[ωB97M-V/SMD//B3LYP-D4] third intermediate in the aqueous cleavage of the Si-N bond of Si(NHSiH3)(OSiH3)(OH)-NHSiH3 (a cluster model of silicon oxynitride) by acid hydrolysis with H3O⁺, 3 further explicit waters, etchant at 1 mol/L, associative path; at this point: adduct: Wiberg bond order between the central Si and the leaving N = 0.43, partial charge on the central Si from IAO population analysis = 1.83 e, IAO charge on the leaving N = -0.92 e
[ωB97M-V/SMD//B3LYP-D4] the sixth transition state in the aqueous cleavage of the Si-N bond of Si(NH2)2F-NHSiH3 (a cluster model of silicon nitride) by water (helped by H3PO4), 3 further explicit waters, etchant at 1 mol/L, associative path; at this point: Si-O forms: Wiberg bond order between the central Si and the leaving N = 0.70, partial charge on the central Si from IAO population analysis = 1.81 e, IAO charge on the leaving N = -1.18 e, Wiberg bond index of the forming Si–O bond = 0.16
[ωB97M-V/SMD//B3LYP-D4] the third transition state in the aqueous cleavage of the Si-N bond of Si(NH2)2(OH)-NHSiH3 (a cluster model of silicon nitride) by NH2O⁻, 3 further explicit waters, etchant at 1 mol/L, associative path; at this point: Si-N breaks: Wiberg bond order between the central Si and the leaving N = 0.20, partial charge on the central Si from IAO population analysis = 1.77 e, IAO charge on the leaving N = -0.99 e
[ωB97M-V/SMD//B3LYP-D4] the seventh intermediate in the aqueous cleavage of the Si-N bond of Si(NH2)2F-NHSiH3 (a cluster model of silicon nitride) by H2O2 (keeping its O-O bond), 3 further explicit waters, etchant at 1 mol/L, associative path; at this point: adduct: Wiberg bond order between the central Si and the leaving N = 0.42, partial charge on the central Si from IAO population analysis = 1.78 e, IAO charge on the leaving N = -0.92 e